Crystal	Space group	Method	Formation energy per atom [eV per atom]
KLiPuSe3	Cmcm	r2SCAN+rVV10	-1.57
Pd₈Si₂Sb	C2/m	DFT (r2SCAN)	-0.56
ZnUO4	Cmmm	DFT (r2SCAN)	-2.71
Cs₃RbCr₂O₈	P3̄m1	DFT (r2SCAN)	-2.15
Cr(SH)S	Pnma	DFT (r2SCAN)	-0.73
Ba₃Ga₂	C2/c	DFT (r2SCAN)	-0.40
K2SrFeO4	I-4	r2SCAN+U	-1.92
BaCe2Si2S8	Cc	r2SCAN+rVV10	-1.75
NbCrPd₆	P4/mmm	DFT (r2SCAN)	-0.33
NbV₅Mo₆	Immm	DFT (r2SCAN)	-0.11
Ca₂PbSnCl₈	P2/m	r2SCAN+rVV10	-2.02
Ba2Re6S11	R-3c	DFT (r2SCAN)	-1.06
CrPd₆Zn₅	Cmmm	DFT (r2SCAN)	-0.51
SrMgPd2Ga2	P-3m1	DFT (r2SCAN)	-0.70
Ti₄NbZn	C2/m	DFT (r2SCAN)	-0.04
Cs₂VI₄Br₂	P1̄	r2SCAN+U+rVV10	-1.15
CsGdNb6Cl18	R3	r2SCAN+rVV10	-1.86
LaMgInBi₃	P2₁/m	r2SCAN+rVV10	-0.48
CaPdAl₅	P4/mmm	DFT (r2SCAN)	-0.40
La2O2Se	I4/mmm	DFT (r2SCAN)	-3.39
Ti(TeO₃)₂	P2₁/c	DFT (r2SCAN)	-1.81
Hf₃Si₂	P4/mbm	DFT (r2SCAN)	-0.84
SrTi₂Nb₂O₆	P4/mmm	r2SCAN+U	-2.86
PdRhSe3	R-3	DFT (r2SCAN)	-0.39